Calculated properties

Compound  Symmetry  System  Method  Remark  Result
LaAgPb2Al  I-4m2  -  PBEsol+D3  -  near-Fermi-level density of states (DOS, window half-width ≈ 0.2 eV) 0.379 states/eV per atom
MnIr3  I4/mmm  120° magnetic spiral  DFT (LDA)  -  computed band gap E_g 0.00 eV
FeIr4  C2/m  (001) in-plane biaxial strain of -3%, no out-of-plane cell relaxation  DFT-PBEsol  -  magnetic moment per atom 0.00 μ_B/atom
V2SnO6  P-31m  spins antiparallel between neighbouring (0001) planes  DFT-r2SCAN  -  near-Fermi-level density of states (DOS, window half-width ≈ 0.4 eV) 0.426 states/eV per atom; maximum atom-resolved spin moment 0.860 μB; energy relative to the ferromagnetically initialized configuration 11.18 meV per V atom
Cs2AlInC4O12  P-1  -  DFT-HSE06  -  mass density 3.765 g/cm3; nearest-neighbor distance averaged over all atoms 1.526 angstrom; unit-cell parameter a 4.848 angstrom; lattice parameter b 7.457 angstrom; cell parameter along the c axis 8.495 angstrom; In-site bond length averaged over the 6 nearest neighbours 2.142 angstrom
SrPtCuGe2  I-4m2  -  DFT-PBEsol  -  formation enthalpy -0.58 eV atom⁻¹
MoNi7  P-6m2  -  DFT-HSE06  -  min. optical phonon freq. at Γ (imag. as negative) 79.12 cm-1
La3Ni2N6  I4/mmm  -  DFT-r2SCAN  not the ground state; doubtful  mass density 6.638 g/cm3; nearest-neighbor distance averaged over all atoms 2.169 angstrom; unit-cell parameter a 3.821 angstrom; cell parameter along the c axis 21.19 angstrom; average distance from the N site to its first coordination shell 2.180 angstrom